First-principles data

CePm2PN5 (space group I4/mcm) / DFT (r2SCAN) / m*$_{DOS}$ (electrons): 26 m_e / conduction-band effective DOS at room temperature: 3.3e+21 cm⁻³ / energy separation to the next conduction band: 0.00 eV / hole effective mass m$_{p}$*: 0.80 m_e / hole DOS effective mass: 1.3 m_e / effective density of states in the valence band at room temperature: 3.8e+19 cm⁻³